When In2Al2AsBi3 (P3m1) is calculated with GGA-PBEsol, the atomic volume is 32.4 Å³/atom.
When SrTiPt2Ga (I-4m2) (-1% biaxial strain in the (001) plane) is calculated with PET-OMAD-S (machine-learned potential), the atomic volume is 19.6 Å³/atom.